Calculated properties

## UPSe (P4/nmm, #129)
r2SCAN results
imaginary part of the dielectric constant due to interband transitions at 3 eV: 9.1
imaginary part of the dielectric constant due to interband transitions at 5 eV: 10

## PuPbK$_2$S$_4$ (P2/m, #10)
r2SCAN+rVV10 results
m*$_{DOS}$ (electrons): 6.0 mₑ
N$_C$ (300 K): 3.7e+20 cm⁻³
energy separation to the next conduction band of the same spin: 0.06 eV
hole effective mass m$_p$*: 1.0 mₑ
density of states effective mass of holes: 1.3 mₑ
N$_v$ at 300 K: 3.5e+19 cm⁻³